formula & symmetry & functional & theoretical band-gap energy [eV] \\
\hline
Zn$_{2}$SeCl$_{2}$ & I$\bar{4}$m2 & r2SCAN+D4 & 2.94 \\
PdAsSe & C2/c & r2SCAN+rVV10 & 0.52 \\